Compound	Symmetry	Case	Theory	Remark	Result
TaMnPt2	I4/mmm	(100)-oriented surface, 7.7-Å-thick slab	HSE03	-	work function φ 4.58 eV
Mg8YAg4	C2/m	Cd substituting for Mg (12-fold site), 1 in 16	SOGGA	doubtful: it includes the strain energy of another functional's geometry	substitution energy -0.18 eV